First-principles data

When CGe$_{2}$Si$_{4}$Sn [Cm] is calculated with PBEsol, the heat of formation is 0.33 eV per atom.
When Cs3Rb2AuSb2 [R-3m] is calculated with PBEsol, the directional harmonic mean hole mass ⟨1/m$_{h}$*⟩⁻¹ is 0.859 m_0, the G$_{Hill}$ is 7.07 GPa, the Young's modulus (Voigt–Reuss–Hill average) is 18.40 GPa, the elastic constant C$_{11}$ is 29.08 GPa, the elastic constant C$_{12}$ is 12.01 GPa and the elastic constant C$_{13}$ is 4.69 GPa.
We ran MN15-L on a neutral B vacancy (site 4 of 5) in B5N2PAs2 [Cm] (30-atom cell) and found that its calculated largest gap near E$_{F}$ is 0.395 eV and its calculated energy of the lowest unoccupied state relative to the highest occupied state is 0.000 eV.
When Ta$_{3}$VW$_{4}$ [P4/mmm] is calculated with LDA, the electronic DOS in a window of about ±0.2 eV centered on the Fermi energy is 0.734 states/eV per atom.